monoclinic AlMn5 in P2/m | r2SCAN | largest local moment 3.78 Bohr magnetons | net magnetization 0.00 T | Fermi-level spin polarization magnitude 0.00 % | E(lowest non-FM order) − E(FM) -184 meV per magnetic atom